First-principles data

hybrid DFT (HSE06) gives interstitial O atom in the vicinity of the a-HfO2/a-In2O3 interface (d = 3.1 Å from interface 1 into a-HfO2, bonding: 3 Hf (q = 0), 3 Hf (q = -2)) (remark: one site in one model; one charge is only metastable; includes a wider rearrangement of the stack; the defect moves or rebonds away from this site; not converged with the cell's size; its depth differs with its charge; this method missed its lab check) a trap energy ET − EV for the 0/-1 transition, with respect to the a-In2O3 valence band of 2.28 eV, a CTL (0/-1) depth below the a-In2O3 CBM of -0.25 eV, a trap energy ET − EV for the 0/-1 transition, with respect to the a-HfO2 valence band of 2.55 eV and a CTL (0/-1) depth below the a-HfO2 CBM of 3.00 eV.